compound & space group & case & theory & remark & result \\
\hline
rock-salt titanium monocarbide & Fm3̄m, no. 225 & Cd(Ti) center, substitution level 1/16 & r²SCAN & - & ΔE_sub 7.63 eV \\
HfVS2Se2 & - & Cr substituting for V in a sheet, 1 in 6 & HSE06 & - & E_vac − EF 6.34 eV \\
lead zirconium niobium oxide (Pb₂ZrNbO₆) & R3m, no. 160 & Bi(Pb) center (site 1 of 2), substitution level 1/8 & r²SCAN & doubtful: a missing or small moment may come from starting with too little spin, or none & ΔE_sub 0.89 eV \\
Ag₂Bi₂O₂SSe & P4mm, no. 99 & Sb(Bi) center (site 2 of 2), substitution level 1/8 & optPBE-vdW & doubtful: it includes the strain energy of another functional's geometry & ΔE_sub 0.21 eV \\